HSE run on diamond cubic Si (Fd-3m), Zn on Si's site next to interstitial Cu, charge 0, spin 1/2, about Cs symmetry, nucleus: Si with 3 Si at 2.34 to 2.36 Å, 1 Cu at 2.53 Å and 1 Zn at 2.55 Å, with the most spin, mean of 2 alike (remark: the isotropic part lacks core polarization) finished: A_iso(²⁹Si) = -70.3 MHz, axial spin-dipolar term b of the ²⁹Si A-tensor (A∥ = a_iso + 2b) = -22.7 MHz